Simulation summary

TaVGaC [P-3m1] by DFT-r2SCAN -> enthalpy of formation -0.56 eV atom⁻¹
Sc6RuBi2 [P-62m] by DFT-r2SCAN -> enthalpy of formation -0.61 eV atom⁻¹
Li2MgZrTe4 [P2/m] by r²SCAN+rVV10 -> enthalpy of formation -1.06 eV atom⁻¹
Y5Si3 [I4/mcm] by DFT-r2SCAN -> enthalpy of formation -0.72 eV atom⁻¹
KBeScS3 [Cmcm] by DFT-r2SCAN -> enthalpy of formation -1.75 eV atom⁻¹
Y3Mg3Ir2Pd [P-62m] by DFT-r2SCAN -> enthalpy of formation -0.71 eV atom⁻¹
LaCuAl3 [I4mm] by DFT-r2SCAN -> enthalpy of formation -0.51 eV atom⁻¹
AgNbMoO6 [P-31c] by DFT-r2SCAN -> enthalpy of formation -2.02 eV atom⁻¹
Li4PbCu3F12 [Im-3] by r²SCAN+U -> enthalpy of formation -2.52 eV atom⁻¹
La3CeCu2O8 [P4mm] by r²SCAN+U -> enthalpy of formation -3.00 eV atom⁻¹
LaEu3Al8 [R3m] by DFT-r2SCAN -> enthalpy of formation -0.47 eV atom⁻¹
Gd4Al4O11 [P1] by DFT-r2SCAN -> enthalpy of formation -3.40 eV atom⁻¹
Ti3Pd4Al2 [C2/m] by DFT-r2SCAN -> enthalpy of formation -0.70 eV atom⁻¹
CsBiMgI6 [P312] by r²SCAN+rVV10 -> enthalpy of formation -1.00 eV atom⁻¹
BaZn2SnSi [I4mm] by DFT-r2SCAN -> enthalpy of formation -0.37 eV atom⁻¹
Zr3FeN [Cmcm] by DFT-r2SCAN -> enthalpy of formation -0.84 eV atom⁻¹
CuAuGa2O4 [P-6m2] by DFT-r2SCAN -> enthalpy of formation -1.42 eV atom⁻¹
CsAgZrSe2S [P2_1/m] by r²SCAN+rVV10 -> enthalpy of formation -1.31 eV atom⁻¹
In4Bi [P-3m1] by r²SCAN+rVV10 -> enthalpy of formation 0.05 eV atom⁻¹
La2PdAu3Ga4 [P-4m2] by DFT-r2SCAN -> enthalpy of formation -0.79 eV atom⁻¹
Hf6Sn2C [Fm-3m] by DFT-r2SCAN -> enthalpy of formation -0.43 eV atom⁻¹
KPdHfF7 [Pnna] by DFT-r2SCAN -> enthalpy of formation -3.11 eV atom⁻¹
MgWPd6 [P4/mmm] by DFT-r2SCAN -> enthalpy of formation -0.30 eV atom⁻¹
ζ′-Au5Sn by DFT-r2SCAN -> enthalpy of formation -0.01 eV atom⁻¹; vs observed: formation enthalpy = -34.8 kJ/mol (ζ′, hcp)